Calculations on Zn4S2SeTe (Cm, #8) with M11 yield a calculated lowest direct band-gap energy E_dir of 6.926 eV.

Calculations on WV (Pm-3m) with r2SCAN+rVV10 yield a DOS within ~0.2 eV of EF of 0.808 states/eV per atom and an average electron speed at the Fermi level of 5.841 10⁵ m/s.

With WC, we obtain for TiHfN2S (I4mm, #107) a calculated VBM–CBM gap of 0.7 eV.

With mBEEF, we obtain for IrPt4 (I4/m) an E_f of 0.0 eV per atom.

With DFT (r2SCAN), we obtain for ZnCa2O3 (P21/m, #11) (remark: doubtful) a hole eff. mass (directional harmonic avg.) of 1.096 m0.

Calculations on Zn2MgGe3As6 (C2, #5) (lattice fixed to that of Zn2CdGe3As6) with DFT (r2SCAN) yield a lowest zone-center optical phonon frequency (negative if imaginary) of 72.95 cm⁻¹.

Calculations on VNb2Zr2N5 (P3m1, #156) (lattice fixed to that of Ta2Nb2VN5) with DFT (LDA) yield a DOS within ~0.2 eV of EF of 0.341 states/eV per atom.

Calculations on NiNb2Si2 (Immm, #71) with hybrid DFT (HSE06) yield a DOS within ~0.2 eV of EF of 0.190 states/eV per atom.

With revTPSS, we obtain for ZrScAu2 (P4mm) (remark: doubtful: it includes the strain energy of another functional's geometry) an energy of mixing ΔE_mix (reference states: ZrAu and ScAu, both in space group P4/nmm) of 33.56 meV/atom.

With DFT (r2SCAN), we obtain for Ge4Sn3C (Pm, #6) a highest Γ-point phonon frequency of the simulation cell of 516.1 cm⁻¹.

Calculations on Sn3S2I2 (C2/m, #12) with optB88-vdW yield a calculated VBM–CBM gap of 1.0 eV.

Calculations on Pt3Hf2Sc (P4/mmm, #123) with DFT (PBEsol) yield a lowest zone-center optical phonon frequency (negative if imaginary) of 42.51 cm⁻¹.